Simulation summary

Q: What does HSE06 give for the complex formed by substitutional F on the O site and interstitial H (F_O–H_i) in hafnium oxide (HfO2) (Pca21) (most stable geometry for each charge state) (remark: the pair may not be bound; not checked against measurements)?
A: The formation energy relative to the unstrained crystal at -1.5% hydrostatic volume strain, charge +2, Fermi energy at the valence band edge is 59 meV, the formation energy relative to the unstrained crystal at +1.5% hydrostatic volume strain, charge +2, Fermi energy at the valence band edge is -72 meV, the change in defect formation energy at -2% biaxial strain in the (001) plane for charge state +2, with the Fermi level at the VBM is 140 meV, the change in defect formation energy at +2% biaxial strain in the (001) plane for charge state +2, with the Fermi level at the VBM is -139 meV, the change in defect formation energy at -1% strain under uniaxial stress along [100], charge state +2, Fermi level at the VBM is 60 meV and the change in defect formation energy at +1% strain under uniaxial stress along [100], charge state +2, Fermi level at the VBM is -60 meV.

Q: What does rev-vdW-DF2 give for ring-opening reaction of cyclo[C(C)CHCHCHCHCH]* to adsorbed CHCHCHCHCHCC over Mo(110) (remark: not checked against measurements)?
A: The surface reaction energy ΔE, each adsorbate in its own cell is -0.31 eV.